Simulation summary

A sheet of GeI2 (P63mc) (4 layers) was studied in GLLB-SC, where its electron effective mass equals 0.23 m_e.
ZrCu2S3 (C2/m) was studied in DFT (PBEsol), where its electron effective mass equals 0.79 m_e.
Within DFT (PBEsol), Al4P2AsSb (P3m1) is found to have an electron effective mass of 0.36 m_e.
K2SCl6 (Fm-3m) was studied in PBEsol+D3(BJ), where its electron effective mass equals 0.40 m_e.
Within r2SCAN meta-GGA, Ga4P2SbAs (Pm) is found to have an electron effective mass of 0.10 m_e.
Within r2SCAN meta-GGA, TiSnAg2S4 (Pmn21) (remark: doubtful) is found to have an electron effective mass of 1.20 m_e.
Al4Ga6ScYN12 (C2) was studied in DFT (PBEsol) (remark: doubtful: it relaxed to a cell whose proportions differ from the given one's by over 8%), where its electron effective mass equals 0.26 m_e.
A two-dimensional crystal of ZrHf2S4Se2 (Cm) (1-layer slab) was studied in r²SCAN+D3(BJ) (remark: doubtful), where its electron effective mass equals 0.44 m_e.
ScSiSe3 (R-3) was studied in r2SCAN meta-GGA, where its electron effective mass equals 0.90 m_e.
Within r2SCAN meta-GGA, a two-dimensional crystal of ordered Sn0.5Ge0.5Se (P21/c) (2L) is found to have an electron effective mass of 0.26 m_e.
Ga2Li2SeTe3 (C2) was studied in AM05, where its electron effective mass equals 0.24 m_e.
Within r2SCAN meta-GGA, Ca3V2O8 (R-3m) is found to have an electron effective mass of 2.25 m_e.